Calculated properties

crystal	case	method	remark	kinetic energy of the projectile at t = 28.4 fs [eV]	kinetic energy of the projectile at t = 36.9 fs [eV]	kinetic energy of the projectile at t = 83.9 fs [eV]	kinetic energy of the projectile at t = 186 fs [eV]	kinetic energy of the projectile at t = 237.3 fs [eV]	kinetic energy of the projectile at t = 265.1 fs [eV]
single-layer WSe2 nanosheet	one impact of a neutral 35 eV Ar atom, incident along the normal, aimed at a point 0.1 Å from the middle of the widest gap between the top atoms, on a line that passes 1.81 Å from Se at the top and 1.94 Å from Se at the top, slab at 0 K, depths below the host's highest atom, negative above it	r²SCAN molecular dynamics	one trajectory, not a mean	14.53	10.38	0.09	4.21	9.24	10.48